We ran r2SCAN+rVV10 shifted to the HSE06 gap on C16H14N2O3S (P-1, #2) and found that its onset of direct absorption at 1 per μm is 3.69 eV, its calculated onset above band gap is 0.19 eV, its onset of direct absorption at 10 per μm is 3.74 eV, its direct absorption at 589 nm is 0.00 per μm and its efficiency of an ideal solar cell 0.5 μm thick by direct absorption is 0.7 %. When Ac2MgHfO6 (P21/c) is calculated with DFT-r2SCAN, the field gradient Vzz (Mg) is -0.122 ×10²¹ V/m², the field gradient's asymmetry (Mg) is 0.93, the quadrupole coupling size (Mg) is 0.589 MHz, the highest NQR line (Mg) is 0.158 MHz, the field gradient Vzz (Ac) is -23.7 ×10²¹ V/m² and the field gradient's asymmetry (Ac) is 0.26. We ran DFT-r2SCAN on Ta5Au (Cmmm) and found that its electrons per atom (filled shells, Ta 5d) is 4.0, its band centre from the Fermi level (filled shells, Ta 5d) is -1.94 eV, its electrons per atom (filled shells, Au 5d) is 9.4 and its band centre from the Fermi level (filled shells, Au 5d) is -5.74 eV. When MgNi2Sn2 (Pmmn, #59) is calculated with DFT-r2SCAN, the states at the Fermi level per eV per atom of its element (Ni 3d) is 0.45, the states at the Fermi level per eV per atom of its element (Sn 5s) is 0.063 and the states at the Fermi level per eV per atom of its element (Sn 5p) is 0.32.